Calculated properties

Q: What does r2SCAN give for scandium(III) selenide [Fddd]?
A: The calculated smallest valence-to-conduction band gap at the same k-point is 1.009 eV.
Measurements on it find a band gap of 2.13 eV.

Q: What does BEEF-vdW give for GeSiO₄ [I4₁md]?
A: The calculated smallest valence-to-conduction band gap at the same k-point is 2.759 eV.

Task: estimate the LDA result for C2H6Hg [P21/c].
Answer: calculated smallest valence-to-conduction band gap at the same k-point 4.213 eV

Task: estimate the r2SCAN result for Ca3MgMo4O16 [C2] (+1.5% shear strain between [001] and [010]).
Answer: calculated smallest valence-to-conduction band gap at the same k-point 3.195 eV

Task: estimate the HSE06 result for Cd3Be2Se5 [Imm2].
Answer: calculated smallest valence-to-conduction band gap at the same k-point 2.204 eV

Task: estimate the PBEsol+D3(BJ) result for CdI2-type silicon disulfide (+6.75% [0001]/[1-100] shear strain).
Answer: calculated smallest valence-to-conduction band gap at the same k-point 1.839 eV

Q: What does HSE06 give for CsNa2PSe4 [I-42m]?
A: The calculated smallest valence-to-conduction band gap at the same k-point is 2.913 eV and the harmonic average of the effective mass of holes over crystal directions is 2.013 m0.

Task: estimate the HSE06 result for Cd₂Sn₄S₃Te₃ [P3m1] (remark: doubtful).
Answer: calculated smallest valence-to-conduction band gap at the same k-point 0.741 eV